First-principles data

Task: estimate the r2SCAN meta-GGA result for an O atom (bonded to 2 In and 2 Zn; 3.01 Å from the defect) at an O vacancy holding one H (charge -1; as H on metal; the missing O was bonded to 2 In and 1 Ga; nearest metals In at 1.6 Å, In at 2.0 Å, In at 2.9 Å, In at 3.5 Å and Ga at 3.5 Å) in amorphous InGaZnO₄ with a low mass density of 5.24 g cm⁻³ (remark: not checked against measurements; a learned potential made the glass; metals trap two of the electrons, and in HSE06 such forms are almost never as stable as charge +1; without the cell's charged background, about 0.2 eV higher per unit of positive charge; with the core hole its sign may differ).
Answer: O 1s binding energy shift in the initial-state approximation, relative to the O mean in the pristine film 0.38 eV and initial-state oxygen 1s core-electron binding energy minus that of the same atom without the defect -0.08 eV